Simulation summary

the reaction Ru(C2H5)Cp(CO)2* → RuCp(CO)2* + C2H5* on Ru(10-15) precovered with 8.9 CO per nm² (1.69 nm² cell) was studied in rev-vdW-DF2 (remark: this method missed its lab check on clean surfaces' barriers; the barrier may be far too high, as the path may not begin at the reactant's lowest pose; it binds differently on the clean surface), where its transition-state destabilisation relative to the clean surface, both energies referenced to the gas (positive = less stable) equals 1.07 eV.
solid Ca(C12H26O6)(hfac)2 (C12H26O6 has SMILES COCCOCCOCCOCCOCCOC) (molecular crystal, space group C2/c, 4 formula units per primitive cell, hypothetical packing copied from the Ba analogue) was studied in r2SCAN+rVV10//rev-vdW-DF2 (remark: the same calculation in rev-vdW-DF2 missed its lab check on differences between like compounds), where its static energy of sublimation ΔE_sub, phonons and molecular vibrations excluded equals 163.9 kJ/mol and its heat of sublimation at 298 K (approximated as static energy − 2RT) equals 159.0 kJ/mol.
Within binary-encounter-Bethe (BEB) theory on G0W0 levels//ωB97X-D3(BJ), gaseous NCl (name: nitrogen monochloride) (remark: not checked against measurements) is found to have a k_ion (Maxwellian electrons, kBT = 2 eV) of 6.1e-17 m³/s, a k_ion (Maxwellian electrons, kBT = 3 eV) of 6.3e-16 m³/s, a k_ion (Maxwellian electrons, kBT = 5 eV) of 5e-15 m³/s and a k_ion (Maxwellian electrons, kBT = 10 eV) of 3e-14 m³/s.
a Si vacancy near the interface of pseudomorphic Si on Si0.75Ge0.25(001) (7.6 Å into the Si0.75Ge0.25 from interface 1, at a site bonded to 1 Ge + 3 Si, Fermi level at the VBM of Si0.75Ge0.25, against Si) was studied in HISS (remark: one site in one model; not checked against measurements), where its ΔHf (q = +2) equals 4.31 eV, its ΔHf (q = +1) equals 4.27 eV, its ΔHf (q = -1) equals 5.09 eV and its ΔHf (q = -2) equals 6.41 eV.
N(SiH3)3 on a clean In0.5Ga0.5As(110) surface (coverage 0.69 per nm², intact) was studied in rev-vdW-DF2//r2SCAN+rVV10 (remark: the same calculation in r2SCAN+rVV10 missed its lab check; the alloy is an ordered stand-in), where its adsorption energy, defined as E(adsorbate/surface) − E(surface) − E(free adsorbate) equals -0.65 eV.
A missing oxygen atom next to a hafnium-on-yttrium substitution in cubic yttrium sesquioxide (charge 0, spin 1/2, on the Y site with 6 O at a mean 2.28 Å, about C1 symmetry, nucleus: O with 4 Y at 2.23 to 2.31 Å, 2.31 Å from the atom with the most spin) was studied in r2SCAN on HSE06 geometries (remark: in a test radical the isotropic part was over 25% off the all-electron value), where its isotropic hyperfine interaction with the oxygen-17 nucleus equals -14.2 MHz and its anisotropic ¹⁷O hyperfine coupling constant b (A∥ = a + 2b) equals -3.42 MHz.
A missing oxygen atom next to a magnesium-on-titanium substitution in rutile titanium(IV) oxide in P42/mnm (charge -1, spin 1/2, about C1 symmetry, nucleus: Ti with 6 O at 1.88 to 2.02 Å, 2.93 Å from the atom with the most spin) was studied in r2SCAN on HSE06 geometries (remark: hardly checked against measurements for such a metal; the orbital term is left out, and may be large; in a test radical the isotropic part was over 25% off the all-electron value), where its ⁴⁷Ti anisotropic hyperfine coupling b (A∥ = a + 2b) equals -1.28 MHz.
P substituting for Si close to the interface of SiO2 with the polar 4H-SiC surfaces (3.2 Å into the 4H-SiC from interface 1, the Si face, (0001), of 4H-SiC against SiO2) was studied in r2SCAN meta-GGA (remark: one site in one model; shallow levels aren't counted), where its stable charge state q for all Fermi levels in the 4H-SiC gap equals 1 e.
Within r2SCAN+rVV10, the reaction AsH3(g) + Cl* → AsH2* + HCl(g) (exchange with a surface group; the molecule's H atom bonds to the surface group's Cl atom, and the rest of the molecule stays on the surface) at a surface Al atom on otherwise clean AlAs(110) (a neighbouring As bears H, 1.36 nm² cell) is found to have a vibrational zero-point contribution to the adsorption energy ΔE_ads in the pre-reaction complex of 0.06 eV and a ΔZPVE from isolated reactants to isolated products of -0.03 eV.
CH2CF2 adsorbed on Ir(100) was studied in r2SCAN+rVV10//rev-vdW-DF2 (remark: the same calculation in rev-vdW-DF2 missed its lab check), where its energy of adsorption (negative = exothermic) equals -1.94 eV and its formation energy relative to CH4(g), HF(g) and H2(g) equals 2.11 eV.
Within GGA-PBEsol, diffusion of interstitial germanium in zinc-blende gallium monophosphide (path: the lowest for long-range travel, charge +2) (remark: a rival form or path lies close; not checked against measurements) is found to have a ΔVm (> 0 if the migration barrier rises under compression) of 1.9 Å³, a dE_m/dε for in-plane biaxial strain, (001) plane (ε > 0 in tension, min. over orientations) of -14 meV/%, a dE_m/dε for in-plane biaxial strain, (001) plane (ε > 0 in tension, max. over orientations) of -5 meV/%, a lower limit over orientations of the slope of hopping barrier versus tensile strain, uniaxial loading along [110] of -52 meV/% and an upper limit over orientations of the slope of hopping barrier versus tensile strain, uniaxial loading along [110] of 38 meV/%.
A chromium-on-titanium substitution in TiRu in Pm-3m was studied in PBEsol on r2SCAN geometries (remark: not checked against measurements), where its solution energy of Cr relative to bulk Cr and bulk Ti equals 2.14 eV.